Calculated properties

Within r2SCAN+rVV10, a nickel-for-chromium substitution (site 1 of 2) in ScVCr$_{2}$O$_{6}$ (R3) (1 out of 8) (remark: doubtful) is found to have a calculated largest energy gap near the Fermi level of 0.633 eV.